formula, space group, system, theory, remark, result
Sb₂SSeTe, P1̄, "substitutional Br impurity at the S site (Br_S), 1 of 6 replaced", PW91, doubtful: it includes the strain energy of another functional's geometry, ΔE_sub -0.07 eV
WTiO₄(100) slab, I4̄m2, 7.8 Å thick, LDA, doubtful: it includes the strain energy of another functional's geometry, surface formation energy 1.30 J m⁻²